Q: What does r²SCAN+rVV10 give for rhombohedral Tl2Mg(CO3)2 (R-3)?
A: The mean Bader charge (Tl) is 0.75 e, the mean Bader charge (Mg) is 1.79 e, the mean Bader charge (C) is 2.37 e and the mean Bader charge (O) is -1.34 e.

Task: estimate the r²SCAN+rVV10 result for monoclinic Y6Ir2AuTe3 (yttrium iridium gold telluride) (C2/m).
Answer: mean Bader charge (Y) 1.73 e, mean Bader charge (Ir) -2.34 e, mean Bader charge (Au) -1.56 e and mean Bader charge (Te) -1.37 e

Q: What does r²SCAN give for rhombohedral Y3Co7Al2 intermetallic (R-3m)?
A: The mean Bader charge (Y) is 1.53 e, the mean Bader charge (Co) is -1.03 e and the mean Bader charge (Al) is 1.30 e.

Q: What does r²SCAN give for hexagonal Ca2Ag7Al12 intermetallic (P-6)?
A: The mean Bader charge (Ca) is 1.40 e, the mean Bader charge (Ag) is -2.14 e and the mean Bader charge (Al) is 1.01 e.

Q: What does r²SCAN give for V4Cr2Mn3 (P-3m1)?
A: The mean Bader charge (V) is 0.53 e, the mean Bader charge (Cr) is -0.20 e and the mean Bader charge (Mn) is -0.58 e.

Q: What does r²SCAN give for Y6MgAl3 (P21/m)?
A: The mean Bader charge (Y) is 1.10 e, the mean Bader charge (Mg) is -0.80 e and the mean Bader charge (Al) is -1.93 e.

Task: estimate the r²SCAN result for monoclinic SrAuTeO6 (C2).
Answer: mean Bader charge (Sr) 1.72 e, mean Bader charge (Au) 1.46 e, mean Bader charge (Te) 3.38 e and mean Bader charge (O) -1.09 e

Q: What does r²SCAN give for orthorhombic Ba8Au3N (barium gold nitride) (C222)?
A: The mean Bader charge (Ba) is 0.87 e, the mean Bader charge (Au) is -1.70 e and the mean Bader charge (N) is -1.88 e.